Computed values

Formula & Symmetry & Functional & Volume [Å³ per atom] \\
\hline
orthorhombic GeSc$_{2}$S$_{2}$Te$_{2}$ & Imm2 & PET-OMAD-S (machine-learned potential) & 24.0 \\
orthorhombic La$_{2}$PbO$_{4}$ & Cmcm & DFT-HSE06 & 17.9 \\